First-principles data

- AgRb2S4Ta [Fddd], positive charge carriers (holes): HSE06 + SOC S at carrier concentration 1e+18 cm⁻³ and T = 900 K 773 uV/K, S at carrier concentration 1e+19 cm⁻³ and T = 900 K 575 uV/K, S at carrier concentration 1e+20 cm⁻³ and T = 900 K 377 uV/K, S at carrier concentration 1e+21 cm⁻³ and T = 900 K 186 uV/K
- AsHgInSe [R3m], positive charge carriers (holes): r2SCAN + SOC (remark: The undoped crystal's own electrons and holes change the coefficient by 10 μV/K or more up to 10¹⁹ per cm³ at 300 K, up to 10¹⁹ at 600 K and up to 10²⁰ at 900 K, and the second set's often at heavier doping and lower temperature too. Those values, of which some even have their sign reversed, hang on the gap, and on giving electrons and holes the same relaxation time. r2SCAN can close a real gap) S at carrier concentration 1e+18 cm⁻³ and T = 900 K -47 uV/K, S at carrier concentration 1e+19 cm⁻³ and T = 900 K 11 uV/K, S at carrier concentration 1e+20 cm⁻³ and T = 900 K 210 uV/K, S at carrier concentration 1e+21 cm⁻³ and T = 900 K 112 uV/K
- BaFMgP [P4/nmm], electron carriers: HSE06 + SOC S at carrier concentration 1e+18 cm⁻³ and T = 900 K -568 uV/K, S at carrier concentration 1e+19 cm⁻³ and T = 900 K -371 uV/K, S at carrier concentration 1e+20 cm⁻³ and T = 900 K -188 uV/K, S at carrier concentration 1e+21 cm⁻³ and T = 900 K -72 uV/K
- AsInPt5 [P4/mmm], positive charge carriers (holes): HSE06 + SOC S at carrier concentration 1e+18 cm⁻³ and T = 900 K -5 uV/K, S at carrier concentration 1e+19 cm⁻³ and T = 900 K -5 uV/K, S at carrier concentration 1e+20 cm⁻³ and T = 900 K -4 uV/K, S at carrier concentration 1e+21 cm⁻³ and T = 900 K 6 uV/K
- AgNO3 [R3m], electron carriers: HSE06 + SOC S at carrier concentration 1e+18 cm⁻³ and T = 900 K -664 uV/K, S at carrier concentration 1e+19 cm⁻³ and T = 900 K -466 uV/K, S at carrier concentration 1e+20 cm⁻³ and T = 900 K -272 uV/K, S at carrier concentration 1e+21 cm⁻³ and T = 900 K -111 uV/K
- Sr3WO6 [Cc], holes: r2SCAN + SOC (remark: The holes are so heavy that they may hop rather than move in bands, which the calculation assumes) S at carrier concentration 1e+18 cm⁻³ and T = 900 K 830 uV/K, S at carrier concentration 1e+19 cm⁻³ and T = 900 K 632 uV/K, S at carrier concentration 1e+20 cm⁻³ and T = 900 K 433 uV/K, S at carrier concentration 1e+21 cm⁻³ and T = 900 K 238 uV/K
- PbHfS3 [Pnma], holes: r2SCAN + SOC S at carrier concentration 1e+18 cm⁻³ and T = 900 K 699 uV/K, S at carrier concentration 1e+19 cm⁻³ and T = 900 K 501 uV/K, S at carrier concentration 1e+20 cm⁻³ and T = 900 K 304 uV/K, S at carrier concentration 1e+21 cm⁻³ and T = 900 K 126 uV/K
- Ba3O6W [R-3], electron carriers: r2SCAN + SOC S at carrier concentration 1e+18 cm⁻³ and T = 900 K -731 uV/K, S at carrier concentration 1e+19 cm⁻³ and T = 900 K -532 uV/K, S at carrier concentration 1e+20 cm⁻³ and T = 900 K -335 uV/K, S at carrier concentration 1e+21 cm⁻³ and T = 900 K -143 uV/K
- Sr6Y2Al4O15 [C2], holes: r2SCAN + SOC (remark: The holes are so heavy that they may hop rather than move in bands, which the calculation assumes) S at carrier concentration 1e+18 cm⁻³ and T = 900 K 848 uV/K, S at carrier concentration 1e+19 cm⁻³ and T = 900 K 650 uV/K, S at carrier concentration 1e+20 cm⁻³ and T = 900 K 452 uV/K, S at carrier concentration 1e+21 cm⁻³ and T = 900 K 256 uV/K
- Li6O(PO4)Cl [F-43m], electrons: HSE06 + SOC S at carrier concentration 1e+18 cm⁻³ and T = 900 K -566 uV/K, S at carrier concentration 1e+19 cm⁻³ and T = 900 K -369 uV/K, S at carrier concentration 1e+20 cm⁻³ and T = 900 K -182 uV/K
- CdHgMg2Se4 [I-42m], electron carriers: r2SCAN + SOC S at carrier concentration 1e+18 cm⁻³ and T = 900 K -403 uV/K, S at carrier concentration 1e+19 cm⁻³ and T = 900 K -214 uV/K, S at carrier concentration 1e+20 cm⁻³ and T = 900 K -77 uV/K
- FSbSe2Sr [P4/nmm], positive charge carriers (holes): r2SCAN + SOC (remark: The undoped crystal's own electrons and holes change the coefficient by 10 μV/K or more up to 10¹⁹ per cm³ at 300 K, up to 10¹⁹ at 600 K and up to 10²⁰ at 900 K, and the second set's often at heavier doping and lower temperature too. Those values, of which some even have their sign reversed, hang on the gap, and on giving electrons and holes the same relaxation time. r2SCAN usually makes a gap too narrow. HSE06 gives these bands a gap of 0.06 eV) S at carrier concentration 1e+18 cm⁻³ and T = 900 K -32 uV/K, S at carrier concentration 1e+19 cm⁻³ and T = 900 K -15 uV/K, S at carrier concentration 1e+20 cm⁻³ and T = 900 K 79 uV/K, S at carrier concentration 1e+21 cm⁻³ and T = 900 K 89 uV/K